## Sc₃Mo/a-Al₂O₃ gate stack
r²SCAN with HSE06 band edges results
remark: a learned potential made the glass; doubtful
p-type SBH: 4.925 eV